formula & space group & case & functional & result \\
\hline
CaLa$_{2}$O$_{4}$ & Fd$\bar{3}$m & - & r²SCAN & a 10.14 Å \\
U3Pd3Sb4 & I-43d & Si substituting for Sb, 1 in 16 & GGA-PBEsol & a 9.554 Å; average bond length at the dopant site (3 nearest neighbors) 2.529 Å; ΔV$_{atom}$/V$_{atom}$ -1.044 % \\
Au$_{2}$InSn & R3m & - & GGA-PBEsol & a 3.913 Å; c 20.29 Å; ρ$_{calc}$ 11.62 g cm⁻³; nearest-neighbor distance averaged over all atoms 2.807 Å; shortest interatomic distance d$_{min}$ 2.794 Å \\
MgHgSn2P4 & I-4 & Se substituting for P, 1 in 16 & r²SCAN & a 5.932 Å; c 11.65 Å; average bond length at the dopant site (4 nearest neighbors) 2.727 Å; ΔV$_{atom}$/V$_{atom}$ 1.610 % \\
Ti3TaIn2C2 & P3m1 & Zr substituting for Ta, 1 in 4 & r²SCAN & a 3.151 Å; c 14.23 Å; average bond length at the dopant site (3 nearest neighbors) 2.283 Å; ΔV$_{atom}$/V$_{atom}$ 1.412 % \\
AsPSe$_{2}$Y$_{4}$ & P2/m & substitutional Te on the P site ($\mathrm{Te_{P}}$), 1 of 4 replaced & r²SCAN & a 7.077 Å; cell length b 4.091 Å; c 7.127 Å; average bond length at the dopant site (6 nearest neighbors) 3.016 Å; ΔV$_{atom}$/V$_{atom}$ 1.729 % \\
chalcopyrite As$_{2}$CdGe & - & substitutional Cu on the Cd site ($\mathrm{Cu_{Cd}}$), 12.5% Cu-doped & r²SCAN & a 5.942 Å; c 11.24 Å; average bond length at the dopant site (4 nearest neighbors) 2.424 Å; ΔV$_{atom}$/V$_{atom}$ -2.002 % \\
AgCa$_{2}$In & - & (100) film, ≈10-Å-thick layer, film plane {110} in the underlying cubic frame & GGA-PBEsol & a 3.729 Å; cell length b 10.54 Å; nearest-neighbor distance averaged over all atoms 3.125 Å; vertical height h between the lowest and highest atoms 8.354 Å \\